Crystal	Symmetry	System	Functional	Remark	Result
tellurite (tellurium(IV) oxide)	-	Oᵢ center, under the most favorable growth conditions for the defect	r2SCAN+rVV10 with HSE06 band edges	further charges may be stable	formation energy with Fermi level at valence band top (charge 0) 1.62 eV; formation energy with Fermi level at valence band top (charge -2) 5.43 eV
N1 P1 Sc3	#63	(001) slab, a half layer of ScP termination above Sc	r²SCAN	-	work function 3.31 eV